Calculated properties

r2SCAN meta-GGA gives orthorhombic La2Ni2Ge (Immm) an absorptive part of the interband relative permittivity at 3 eV of 16 and an absorptive part of the interband relative permittivity at 5 eV of 7.4.

r2SCAN+U gives Sr2FeSnO6 (P4/mmm) an average volume of strontium atoms by Bader partitioning of 16.0 Å³, an average volume of iron atoms by Bader partitioning of 6.8 Å³, an average volume of tin atoms by Bader partitioning of 9.0 Å³ and an average volume of oxygen atoms by Bader partitioning of 12.8 Å³.